Calculated properties

Rb2SrPu2O7 [I4/mmm] by DFT-r2SCAN -> formation energy -2.81 eV/atom
SnIn11 [P6/mmm] by DFT-r2SCAN -> mean atomic volume 26.6 Å³ per atom
Ga4SrS7 [Pmn21] by r2SCAN + spin-orbit coupling -> VB spin splitting 0.00 meV, magnitude of the conduction-band spin splitting 0.00 meV
VNbCP [P63mc] by DFT-r2SCAN -> intensity reflection coefficient at 450 nm 48 %, intensity reflection coefficient at 550 nm 50 %, intensity reflection coefficient at 633 nm 53 %, intensity reflection coefficient at 650 nm 54 %
CH6GeI3N3 [P21/c] by r2SCAN + spin-orbit coupling -> VB spin splitting 0.00 meV, spin-splitting parameter α of the valence band 0.00 eV Å, magnitude of the conduction-band spin splitting 0.00 meV, conduction-band spin-splitting coefficient α 0.00 eV Å
Ti4La5O15 [P21/c] by r2SCAN+U -> hole effective mass along the a axis 0.82 m_e, m_h* along b 2.1 m_e
Pt4IrNb5 [P4/mmm] by DFT-r2SCAN (remark: metallic, and in good metals electrons carry most of the heat) -> ratio of bulk to shear moduli (K/G) 2.08, longitudinal sound velocity v_L 5.29 km/s, shear wave velocity 2.86 km/s, average elastic wave velocity v_m 3.20 km/s, Debye temperature 377 K, κ_L,min 0.96 W m⁻¹ K⁻¹
IrMgKCl6 [P-31c] by r2SCAN+rVV10 -> minimum iridium–chlorine bond distance d_min 2.36 Å, minimum magnesium–chlorine bond distance d_min 2.49 Å, minimum potassium–chlorine bond distance d_min 3.07 Å
In2Ba2Sb3 [C2/m], 121Sb Mössbauer effect by r2SCAN+rVV10 -> mean IS (vs. InSb) -0.04 mm/s
BeCdTe2 [Cm] by r2SCAN+rVV10 -> energy above the hull (EAH) 38 meV per atom, cohesive energy per atom 3.01 eV/atom, ρ_calc 5.61 g cm⁻³, formation enthalpy with spin-orbit coupling -0.441 eV/atom
Pr3UO6Cl3 [P63/m] by DFT-r2SCAN -> Pr 5d orbital occupancy per atom 1.2, centroid of the occupied Pr 5d PDOS (E_VBM = 0) -3.14 eV, U 6d orbital occupancy per atom 1.7, centroid of the occupied U 6d PDOS (E_VBM = 0) -3.88 eV, U 5f orbital occupancy per atom 2.4, centroid of the occupied U 5f PDOS (E_VBM = 0) -2.37 eV
HfRaTeO6 [P-31c] by r2SCAN shifted to the HSE06 gap -> refractive index perpendicular to the c axis at 589 nm 1.86, refractive index n_c at 589 nm 1.80